DFT results

Q: What does rVV10 give for a two-dimensional crystal of Te5 Ti1 in Cmcm, no. 63 (1L)?
A: The formation energy is -0.19 eV/atom.

Q: What does OFR2 give for Ru1 V5 in Cmmm, no. 65 (remark: doubtful: it includes the strain energy of another functional's geometry)?
A: The formation energy is -0.23 eV/atom.